{"compound": "AlTa2Ti3C2", "space_group": "P3m1", "method": "DFT-HSE06", "calculated band gap [eV]": 0.00}
{"compound": "Cs2BaPb2Te4", "space_group": "C2/m", "system": "+2.4% shear strain between [001] and [010]", "method": "DFT (LDA)", "calculated band gap [eV]": 0.76}
{"compound": "sodium tantalate", "space_group": "Pnma", "system": "at 3 GPa", "experiment": "NaTaO3 (orthorhombic perovskite, Pnma) at ambient pressure: band gap = 4.0 eV", "method": "DFT-r2SCAN", "calculated band gap [eV]": 2.94}
{"compound": "Hg3Zn5S6Te2", "space_group": "P3m1", "system": "-1% uniaxial strain along [0001]", "method": "revPBE0", "calculated band gap [eV]": 1.36}